O6Rh2W in P4_2/mnm, No. 136 by r²SCAN -> lattice constant a 4.619 Å, lattice constant c 9.094 Å, density 8.313 g/cm³, mean distance to the nearest neighbour 1.939 Å, shortest distance between two atoms 1.911 Å
BeMgP4PbSn in I-4, No. 82 by r²SCAN -> computed band gap 0.85 eV
hexagonal magnesium boron nitride, Fe_Mg (4-fold site), 1 of 18 replaced by vdW-DF-cx -> net spin moment of the cell 4.06 μB, largest spin moment on one atom 3.384 μB
Ru2SnZr in P4/mmm, No. 123, neutral Ru_Sn, 32-atom host supercell, chemical potentials taken from the elemental phases by WC (remark: doubtful: it includes the strain energy of another functional's geometry) -> defect formation energy 2.23 eV
Ba2N2At in C2/c, (010) surface, 6.6 Å film by r²SCAN -> density of states within about 0.2 eV of the Fermi level 0.280 states/eV per atom
CoNiZnZr in F-43m, No. 216 by r2SCAN+rVV10 -> volume 13.5 Å³ per atom
Ge2O6Zr in C2/c, No. 15, Y_Zr, 1 of 4 replaced by r2SCAN+D3(BJ) -> net spin moment of the cell 1 μB, largest spin moment on one atom 0.256 μB
Cu2PbSn3 in Pn-3m, No. 224 by r²SCAN -> density 8.356 g/cm³, mean distance to the nearest neighbour 2.814 Å, lattice constant a 6.498 Å, mean distance from Sn to its 4 nearest neighbours 2.814 Å, mean distance from Pb to its 4 nearest neighbours 2.814 Å
S4Se6Sn3Ti2 in Cm, No. 8, atomically thin sheet, 1-layer by rVV10 -> computed band gap 0.39 eV
CoLaSb2 in P4/nmm, No. 129, (100) surface, slab thickness = 4.3 Å by PBEsol -> net moment 0.00 μB per atom
CsKO4Pt2 in Amm2, No. 38, (010) surface, slab thickness = 5.1 Å by r²SCAN (remark: doubtful) -> work function 2.92 eV
As3BeMgPSi2 in P1, No. 1 by HSE03 -> energy of mixing from MgBeSi2As4 and MgBeSi2P4 in the I-4 structure 3.059 meV/atom